harmonic transition-state theory on optB88-vdW//rev-vdW-DF2 predicts that CH<sub>2</sub>CO(ads) → CH<sub>2</sub>C(ads) + O(ads) on the Co(0001) surface (remark: the same calculation in rev-vdW-DF2 missed its lab check on barriers) has a decadic logarithm of the forward rate coefficient in s⁻¹ at 200 °C of 4.6, a decadic logarithm of the forward rate coefficient in s⁻¹ at 300 °C of 6.1, a decadic logarithm of the forward rate coefficient in s⁻¹ at 400 °C of 7.1, a log10 of the backward rate constant in site⁻¹ s⁻¹ at 300 °C and unit coverages of -0.5 and a log10 of the reactive sticking coefficient at 300 °C of -0.3.